Ir2Si (#62), Sn at the Si position (SnSi), 1 in 8 by r²SCAN+SOC => density of states within about 0.4 eV of the Fermi energy 0.477 states/eV per atom
Sc3BC3 (P4/mmm), neutral B vacancy, 28-atom cell by HSE03 => density of states within about 0.4 eV of the Fermi energy 0.248 states/eV per atom
Co7Al (#225), Rh at the Co position (RhCo) (next to 12 Co), 1 in 28 by N12 => density of states within about 0.4 eV of the Fermi energy 1.439 states/eV per atom, DOS spin polarization near EF -54.14 %, net spin magnetisation per cell 36.35 Bohr magnetons, highest spin moment of any atom 1.474 Bohr magnetons
GdB4 (#127), C at the B position (CB) (site 3 of 3), 1 in 32 by PBEsol => density of states within about 0.4 eV of the Fermi energy 0.182 states/eV per atom, DOS spin polarization near EF -38.17 %, net spin magnetisation per cell 55.11 Bohr magnetons, highest spin moment of any atom 6.874 Bohr magnetons
Mg3RhZn8 (#160), Sn at the Zn position (SnZn) (site 3 of 4), 12.5% Sn by LAK (remark: doubtful) => density of states within about 0.4 eV of the Fermi energy 0.278 states/eV per atom
Ti2AlC MAX phase (P63/mmc), F substituting for C, 1 in 8 by r²SCAN+SOC => density of states within about 0.4 eV of the Fermi energy 0.432 states/eV per atom
Y4ZnGa3 (Pmm2), Si substituting for Ga (site 3 of 3), 1 in 12 by vdW-DF2 => density of states within about 0.4 eV of the Fermi energy 0.978 states/eV per atom
MgSc2In (#123) by r²SCAN+SOC => density of states within about 0.4 eV of the Fermi energy 0.788 states/eV per atom